DFT-PBEsol run on Ca₂IrAgN (P4/mmm) finished: average volume per atom = 18.7 A^3/atom